{"compound": "O vacancy with 2 N in place of 2 O beside it near the interface of amorphous Al2O3 on β-Ga2O3(-201)", "system": "1.1 Å into the amorphous Al2O3 from interface 1", "method": "HSE06", "remark": "one site in one model", "net spin magnetic moment in charge state -2 [μ_B]": 0.00}
{"compound": "an O vacancy near the interface of Hf0.5Zr0.5O2/SiO2 on Si(001)", "system": "0.1 Å into the amorphous SiO2 from interface 2, the first interface of SiO2 with Hf0.5Zr0.5O2, at a site bonded to 1 Hf + 1 Si + 1 Zr", "method": "HSE06", "remark": "one site in one model", "net spin magnetic moment in charge state +1 [μ_B]": 1, "shortest Si-Hf distance across the vacancy in charge state +1 [Å]": 3.64, "maximum Hirshfeld spin moment on a single atom (Zr), charge state +1 [μ_B]": 0.45}
{"compound": "Zr on Si's site near the interface of orthorhombic Hf0.5Zr0.5O2(100) on amorphous SiO2", "system": "1.5 Å into the amorphous SiO2 from interface 1, at a site bonded to 4 O", "method": "HSE06", "remark": "one site in one model", "net spin magnetic moment in charge state -1 [μ_B]": 1, "nearest-neighbor distance of the Zr atom, to O, charge state -1 [Å]": 1.910, "IAO partial charge on Zr (charge state -1) [e]": 1.60, "maximum Hirshfeld spin moment on a single atom (Zr), charge state -1 [μ_B]": 0.64}
{"compound": "interstitial C near SiO2 on the (0001)/(000-1) faces of 4H-SiC, model 3", "system": "4.8 Å into the amorphous SiO2 from interface 1, the Si face, (0001), of 4H-SiC against SiO2, bonded to 1 O + 1 Si at charge +2, bonded to 1 O + 2 Si at charge -2", "method": "HSE06", "remark": "one site in one model; its depth differs with its charge", "net spin magnetic moment in charge state +1 [μ_B]": 1, "nearest-neighbor distance of the C atom, to O, charge state +1 [Å]": 1.164, "IAO partial charge on C (charge state +1) [e]": -0.03, "maximum Hirshfeld spin moment on a single atom (O), charge state +1 [μ_B]": 0.39}